DFT results

Q: What does one-shot HSE06 on r2SCAN+rVV10 orbitals and geometries give for a freestanding Hf0.5Zr0.5O2 membrane with (101) faces and 5 cation layers, derived from the tetragonal P42/nmc polymorph (3.6 x 3.6 x 5.2 Å reference cell for hkl, interleaved Hf and Zr planes, top and bottom surfaces each with 4 HF adsorbed per 45 Å² cell) (remark: not checked against measurements; it may have no barrier to the lower form; sensitive to the arrangement of H; only metastable; the k-mesh can miss a band edge)?
A: The electron affinity (face with the higher vacuum level) is 1.62 eV and the electron affinity (face with the lower vacuum level) is 1.40 eV.

Task: estimate the r2SCAN+rVV10 result for a (100) slab in vacuum with 6 cation layers cleaved from bulk α-PbO2-type TiO2 (space group Pbcn) (hkl in the 4.5 × 5.5 × 4.9 Å cell setting, 1 H2O/27 Å² adsorbed on each face) (remark: not checked against measurements; sensitive to the arrangement of H; the k-mesh can miss a band edge).
Answer: electron affinity (from the bulk band edge, mean of both faces) 4.37 eV

Task: estimate the r2SCAN+rVV10 result for a freestanding HfO2 membrane with (001) faces and 8 cation layers, derived from the tetragonal P42/nmc polymorph (indices based on a 3.6 × 3.6 × 5.2 Å unit cell, F substituted for 2 O per 25 Å² on each face, 2 F per O removed) (remark: not checked against measurements; it may have no barrier to the lower form; only metastable; the k-mesh can miss a band edge).
Answer: electron affinity (from the bulk band edge, mean of both faces) 3.61 eV

Task: estimate the HSE06 on r2SCAN+rVV10 geometries result for an unsupported 6-cation-layer (010) slab cleaved from ferroelectric o-ZrO2 (Pca21) (polar c axis, coverage of 2 HF per 27 Å² on each face) (remark: not checked against measurements; sensitive to the arrangement of H; the k-mesh can miss a band edge).
Answer: electron affinity (from the bulk band edge, mean of both faces) 3.26 eV